We ran r2SCAN+rVV10 on the band of the rock of NH2 bonded to Hf and Si (mixed with the Si-N stretch of NH2 bonded to Hf and Si; one mode per cell) at the reacting site before the step N-HfCl(NH2)2* + NH3 → N-Hf(NH2)3* + HCl (earlier: HfCl4 binds at N-H and loses Cl as HCl, then NH3 replaces the grafted group's Cl with NH2, releasing HCl (twice)) on β-Si₃N₄(0001) covered with NH₂ (6.0 nm⁻²) and NH (6.0 nm⁻²) (simulation cell of 1.5 nm²) (remark: such values missed their lab check in r2SCAN+rVV10; less sure, as it couples to atoms that were held) and found that its harmonic wavenumber is 843 cm-1.
We ran r2SCAN+rVV10 on the band of the Hf-N stretch of N bonded to two C and Hf (mixed with the rock of CH3 bonded to N; symmetric N-C stretch of CH3 bonded to N; the higher in wavenumber of 2 such; one mode per cell) at the reacting site after the step O-H* + HfCp(NMe2)3 → O-Hf(C5H5)(NMe2)2* + HNMe2 on SiO₂(101) (α-cristobalite, 4.9 single silanols/nm²) (simulation cell of 1.6 nm²) (remark: such values missed their lab check in r2SCAN+rVV10; the product may have lower forms) and found that its harmonic wavenumber is 546 cm-1 and its harmonic wavenumber with D in place of H is 484 cm-1.
We ran r2SCAN+rVV10 on a loss peak (mostly the O-C stretch of CH3 bonded to O) in the infrared difference spectrum (after less before, reacting groups only, field normal to the surface, 20 cm-1 line width) of the step OMe* → H2C=O* + H* (earlier: OMe is adsorbed alone) on clean Mo(110) (simulation cell of 1.1 nm²) (remark: such values missed their lab check in r2SCAN+rVV10; the product may have lower forms) and found that its harmonic wavenumber is 1005 cm-1.
We ran rev-vdW-DF2 on the band of the bend of SiH bonded to three Si (8 modes per cell) at the reacting site after the step Si-H* + Ru(EtCp)(dmpd) → Si-Ru(EtCp)* + Hdmpd (dmpd = 2,4-dimethylpentadienyl) on H/Si(100)-(2×1) at 1 ML coverage (one H on each dimerized Si) (simulation cell of 1.2 nm²) (remark: the product may have lower forms) and found that its harmonic wavenumber (intensity-weighted mean) is 598 cm-1.
When the band of the antisymmetric W-F stretch of F bonded to W (one mode per cell) at the reacting site after the step O-H* + WF6 → O-WF5* + HF on a-InGaZnO₄ terminated by OH at an areal density of 6.9 nm⁻² (simulation cell of 1.2 nm²) is calculated with DFT-PBEsol (remark: such values missed their lab check in r2SCAN+rVV10; one small patch, and a learned potential made the glass; the product may have lower forms), the harmonic wavenumber is 584 cm-1.
We ran r2SCAN+rVV10 on the band of the rock of CH3 bonded to Si (the highest in wavenumber of 3 such; 3 modes per cell) at the reacting site after the step N-H* + SiMe3(NMe2) → N-SiMe3* + HNMe2 on NH₂/H-terminated GaN(101̄0) (one NH₂ on each surface Ga, one H on each surface N) (simulation cell of 1.0 nm²) (remark: the product may have lower forms) and found that its harmonic wavenumber (intensity-weighted mean) is 836 cm-1 and its harmonic wavenumber with D in place of H is 710 cm-1.
When the band of the skeletal bend at N bonded to two C and two Ru (mixed with the antisymmetric Ru-N stretch of N bonded to two C and two Ru; the lower in wavenumber of 2 such; one mode per cell) at the reacting site after the step SiMe3(NMe2) → SiMe3* + NMe2* on Ru(0001), with a quarter layer of O in hcp hollows (2×2) (1.0 nm² cell) is calculated with DFT-PBEsol (remark: such values missed their lab check in r2SCAN+rVV10; the product may have lower forms), the harmonic wavenumber is 424 cm-1.
When a N substitutional on As adjacent to a Si substitutional on As in GaAs (charge -1, Cs symmetry, local vibrational mode: the 2nd highest of 6) is calculated with RPBE at r2SCAN's lattice, the harmonic wavenumber (64-site cell, one k-point) is 440 cm-1.
When the band of the Zn-O stretch of O bonded to Mo and Zn (2 modes per cell) at the reacting site after the step O-H* + MoO2Cl2 → O-MoO2Cl* + HCl on hydroxylated wurtzite ZnO(0001) surface at a bridging OH coverage of 5.6 nm⁻² (simulation cell of 1.1 nm²) is calculated with DFT-PBEsol (remark: such values missed their lab check in r2SCAN+rVV10; the slab has an unscreened polarization field; the product may have lower forms), the harmonic wavenumber (intensity-weighted mean) is 417 cm-1.
When a N substitutional on O adjacent to a Si substitutional on Hf in polar orthorhombic HfO₂ (Pca2₁, No. 29) (charge +1, at a 3-fold site of O, C1 symmetry, local vibrational mode: the 3rd highest of 3) is calculated with HSE06 at r2SCAN's lattice (remark: its lab check passed, but had no case like this; may lie within the host's longitudinal optical band), the harmonic wavenumber is 839 cm-1.
We ran RPBE at r2SCAN's lattice on a Mg substitutional on Al adjacent to an interstitial H atom in theta-Al₂O₃ (C2/m, No. 12) (charge 0, C1 symmetry, local vibrational mode: the highest of 2, mainly a stretch of O-H) (remark: rough, as the stretch pulls hard on its neighbours) and found that its harmonic wavenumber is 3101 cm-1.